Q: What does r²SCAN with semicore states give for an In atom (bonded to 6 O at 2.06 to 2.53 Å) in a-In–Ga–Zn–O with cation ratio In:Ga:Zn = 2:1:1 (non-defective cell, melt-quench realization 6) (remark: such values missed their lab check, which had only other elements; a learned potential made the glass)?
A: The indium-115 quadrupolar coupling C_Q is -295 MHz.

Q: What does HSE06 on r²SCAN geometries give for an In atom (bonded to 5 O; to 6 O without the defect; 3.89 Å from the defect) at an O vacancy holding one H (charge +1; as H on metal; the missing O was bonded to 3 In and 1 Ga; nearest metals In at 2.1 Å, In at 2.4 Å, In at 2.5 Å, Ga at 3.2 Å and Ga at 3.4 Å) in amorphous In-Ga oxide (In:Ga = 3:1) (remark: such values missed their lab check, which had only other elements; a learned potential made the glass; includes a lasting rearrangement of the glass)?
A: The indium-115 quadrupolar coupling C_Q is -135 MHz.

Q: What does LAK on r²SCAN geometries give for an In atom (bonded to 6 O; 3.59 Å from the defect) at interstitial H (charge -1; as H on metal; nearest metals In at 1.8 Å, In at 2.2 Å, Zn at 2.4 Å, In at 2.5 Å and In at 3.1 Å) in amorphous In-Ga-Zn oxide (In:Ga:Zn = 4:2:3) (remark: such values missed their lab check, which had only other elements; a learned potential made the glass; usually not the lowest form at this charge)?
A: The indium-115 quadrupolar coupling C_Q is -295 MHz.

Q: What does LAK on r²SCAN geometries give for an In atom (bonded to 6 O at 2.07 to 2.33 Å) in amorphous InGaZnO<sub>4</sub> (a-InGaZnO<sub>4</sub>) (non-defective cell, melt-quench realization 1) (remark: such values missed their lab check, which had only other elements; a learned potential made the glass)?
A: The indium-115 quadrupolar coupling C_Q is 280 MHz.

Task: estimate the LAK on r²SCAN geometries result for an In atom (bonded to 5 O; 2.79 Å from the defect) at interstitial H (charge -1; as H on metal; nearest metals In at 1.7 Å, Zn at 2.4 Å, Zn at 2.4 Å, Zn at 2.5 Å and In at 2.8 Å) in a-In–Ga–Zn–O with cation ratio In:Ga:Zn = 3:1:2 (remark: such values missed their lab check, which had only other elements; a learned potential made the glass; usually not the lowest form at this charge).
Answer: indium-115 quadrupolar coupling C_Q 212 MHz

Task: estimate the LAK on r²SCAN geometries result for an In atom (bonded to 6 O at 2.04 to 2.52 Å) in a-In–Ga–Zn–O with cation ratio In:Ga:Zn = 10:1:1 (non-defective cell, melt-quench realization 3) (remark: such values missed their lab check, which had only other elements; a learned potential made the glass).
Answer: indium-115 quadrupolar coupling C_Q -338 MHz

Q: What does HSE06 on r²SCAN geometries give for an In atom (bonded to 6 O; to 5 O without the defect; 2.66 Å from the defect) at interstitial H (charge -1; as H on metal; nearest metals Ga at 1.7 Å, In at 2.0 Å, In at 2.7 Å, Ga at 3.0 Å and In at 3.6 Å) in a-In-Ga-O (cation ratio In:Ga = 1:1) (remark: such values missed their lab check, which had only other elements; a learned potential made the glass; usually not the lowest form at this charge)?
A: The indium-115 quadrupolar coupling C_Q is -189 MHz.

Q: What does r²SCAN give for an In atom (bonded to 6 O; 3.16 Å from the defect) at interstitial H (charge -1; as H on metal; nearest metals In at 1.8 Å, In at 2.0 Å, In at 2.8 Å, In at 3.2 Å and In at 3.3 Å) in amorphous In<sub>2</sub>O<sub>3</sub> (a-In<sub>2</sub>O<sub>3</sub>) (remark: such values missed their lab check, which had only other elements; a learned potential made the glass; usually not the lowest form at this charge)?
A: The indium-115 quadrupolar coupling C_Q is -277 MHz and the quadrupolar asymmetry is 0.27.

Q: What does r²SCAN give for an In atom (bonded to 6 O; 3.44 Å from the defect) at interstitial H (charge -1; as a hydroxyl; nearest metals Zn at 2.4 Å, Zn at 2.6 Å, In at 2.7 Å, In at 2.7 Å and Zn at 2.8 Å) in a-In–Ga–Zn–O with cation ratio In:Ga:Zn = 2:1:3 (remark: such values missed their lab check, which had only other elements; a learned potential made the glass; it may ionize in a larger cell; metals trap two of the electrons, and in HSE06 such forms are almost never as stable as charge +1; includes a lasting rearrangement of the glass)?
A: The indium-115 quadrupolar coupling C_Q is 135 MHz and the quadrupolar asymmetry is 0.14.

Task: estimate the r²SCAN result for an In atom (bonded to 5 O; 3.24 Å from the defect) at an O vacancy (charge +2; the missing O was bonded to 1 In and 2 Ga; nearest metals Ga at 1.7 Å, Ga at 1.9 Å, In at 2.2 Å, In at 3.2 Å and Ga at 3.5 Å) in a-In-Ga-O (cation ratio In:Ga = 1:2) (remark: such values missed their lab check, which had only other elements; a learned potential made the glass).
Answer: indium-115 quadrupolar coupling C_Q 286 MHz and quadrupolar asymmetry 0.71

Task: estimate the LAK on r²SCAN geometries result for an In atom (bonded to 5 O at 2.02 to 2.29 Å) in amorphous In-Ga-Zn oxide (In:Ga:Zn = 4:1:1) (defect-free, quenched sample 1) (remark: such values missed their lab check, which had only other elements; a learned potential made the glass).
Answer: indium-115 quadrupolar coupling C_Q -241 MHz

Task: estimate the LAK on r²SCAN geometries result for an In atom (bonded to 6 O; 3.91 Å from the defect) at an O vacancy (charge 0; the missing O was bonded to 2 In and 1 Zn; nearest metals In at 1.4 Å, In at 2.1 Å, Zn at 2.2 Å, In at 3.2 Å and Zn at 3.3 Å) in amorphous In-Ga-Zn oxide (In:Ga:Zn = 5:1:3) (remark: such values missed their lab check, which had only other elements; a learned potential made the glass).
Answer: indium-115 quadrupolar coupling C_Q 184 MHz

Task: estimate the HSE06 on r²SCAN geometries result for an In atom (bonded to 6 O; 3.70 Å from the defect) at an O vacancy (charge 0; the missing O was bonded to 2 In and 2 Zn; nearest metals In at 1.7 Å, Zn at 2.2 Å, In at 2.4 Å, Zn at 2.6 Å and Zn at 3.3 Å) in a-In-Zn-O (cation ratio In:Zn = 2:1) (remark: such values missed their lab check, which had only other elements; a learned potential made the glass).
Answer: indium-115 quadrupolar coupling C_Q -214 MHz

Task: estimate the LAK on r²SCAN geometries result for an In atom (with a share of the trapped electrons; neighbours O at 2.13, 2.23 and 2.39 Å; nearest metal In at 2.99 Å; 3.69 Å from the defect) at interstitial H (charge -1; as a hydroxyl; nearest metals Zn at 2.1 Å, In at 2.5 Å, In at 2.5 Å, In at 2.6 Å and In at 3.2 Å) in amorphous In-Zn oxide (In:Zn = 5:1) (remark: such values missed their lab check, which had only other elements; a learned potential made the glass; it may ionize in a larger cell; metals trap two of the electrons, and in HSE06 such forms are almost never as stable as charge +1).
Answer: indium-115 quadrupolar coupling C_Q 299 MHz and quadrupolar asymmetry 0.67

Q: What does HSE06 on r²SCAN geometries give for an In atom (bonded to 6 O; 2.50 Å from the defect) at interstitial H (charge +1; as a hydroxyl; nearest metals Zn at 2.4 Å, In at 2.5 Å, Zn at 2.6 Å, In at 2.6 Å and In at 2.7 Å) in a-In-Zn-O (cation ratio In:Zn = 1:1) (remark: such values missed their lab check, which had only other elements; a learned potential made the glass)?
A: The indium-115 quadrupolar coupling C_Q is 116 MHz.

Task: estimate the HSE06 on r²SCAN geometries result for an In atom (bonded to 5 O at 2.09 to 2.27 Å) (the lower in coupling of 2 such) in amorphous In-Ga-Zn oxide (In:Ga:Zn = 2:2:1) (defect-free, quenched sample 7) (remark: such values missed their lab check, which had only other elements; a learned potential made the glass).
Answer: indium-115 quadrupolar coupling C_Q -158 MHz